one Li atom on free-standing pristine monolayer 1T-SnS2 by RPBE on r²SCAN+rVV10 geometries (remark: not checked against measurements) -> barrier to pass through the sheet from where it lands 2.60 eV
single copper adatom on suspended monolayer PtS2 (1T polytype) without defects by rev-vdW-DF2 on r²SCAN+rVV10 geometries (remark: not checked against measurements) -> barrier to pass through the sheet from where it lands 2.26 eV
isolated Re atom on suspended single-layer h-BN containing a hexavacancy whose 6 edge atoms are each passivated by one H by RPBE on r²SCAN+rVV10 geometries (remark: not checked against measurements; the path didn't fully converge; a trap on the path costs more to leave) -> barrier to pass through the sheet from where it lands 0.11 eV
one Mn atom on free-standing graphene with a divacancy whose 4 rim atoms each carry one H by RPBE on r²SCAN+rVV10 geometries (remark: not checked against measurements; a trap on the path costs more to leave; assumes that the spin changes freely) -> barrier to pass through the sheet from where it lands 0.29 eV
single Cu atom on suspended 1H-MoS2 monolayer with a nearest opposite-face pair of S vacancies at 6% biaxial tension by HSE06+rVV10 on r²SCAN+rVV10 geometries (remark: not checked against measurements; leaving the opening costs more; this method shows no barrier at that structure) -> barrier to pass through the sheet from where it lands -0.04 eV
In adatom on free-standing graphene with a divacancy having 4 edge C atoms substituted by N by r²SCAN+rVV10 (remark: not checked against measurements; leaving the opening costs more) -> barrier to pass through the sheet from where it lands 1.24 eV
single Nb atom on free-standing ML 1H-MoS2 with a pair of nearest-neighbour vacant S columns by rev-vdW-DF2 on r²SCAN+rVV10 geometries (remark: not checked against measurements; a trap on the path costs more to leave; leaving the opening costs more) -> barrier to pass through the sheet from where it lands 2.13 eV
single W atom on freestanding graphene containing a C monovacancy at 6% biaxial tension by RPBE on r²SCAN+rVV10 geometries (remark: not checked against measurements; leaving the opening costs more) -> barrier to pass through the sheet from where it lands 1.86 eV
one Cr atom on free-standing pristine monolayer h-BN, at 6% biaxial tension by RPBE on r²SCAN+rVV10 geometries (remark: not checked against measurements; assumes that the spin changes freely) -> barrier to pass through the sheet from where it lands 4.18 eV
one Rh atom on a freestanding ML h-BN membrane with a double-vacancy (DV) defect by HSE06+rVV10 on r²SCAN+rVV10 geometries (remark: not checked against measurements; leaving the opening costs more) -> barrier to pass through the sheet from where it lands 0.66 eV
one Pt atom on free-standing graphene with a Stone-Wales defect by r²SCAN+rVV10 (remark: not checked against measurements; assumes that the spin changes freely) -> barrier to pass through the sheet from where it lands 4.08 eV
single magnesium adatom on a suspended pristine graphene membrane by r²SCAN+rVV10 (remark: not checked against measurements) -> barrier to pass through the sheet from where it lands 10.17 eV
one Mo atom on free-standing monolayer 1T-ZrS2 with two S vacancies, one in each face and as close as they can be by HSE06+rVV10 on r²SCAN+rVV10 geometries (remark: not checked against measurements; may not be converged; the empty opening is metastable; a trap on the path costs more to leave; assumes that the spin changes freely) -> barrier to pass through the sheet from where it lands 1.31 eV
single Ir atom on free-standing ML 1H-WS2 with a pair of nearest-neighbour vacant S columns by RPBE on r²SCAN+rVV10 geometries (remark: not checked against measurements; leaving the opening costs more) -> barrier to pass through the sheet from where it lands 1.64 eV
single iron adatom on suspended monolayer WS2 (1H polytype) without defects by RPBE on r²SCAN+rVV10 geometries (remark: not checked against measurements) -> barrier to pass through the sheet from where it lands 2.96 eV
one cesium atom on an unsupported 1H-phase MoS2 monolayer with one sulfur vacancy on the upper side by HSE06+rVV10 on r²SCAN+rVV10 geometries (remark: not checked against measurements) -> barrier to pass through the sheet from where it lands (from above) 11.19 eV, barrier to pass through the sheet from where it lands (from below) 10.83 eV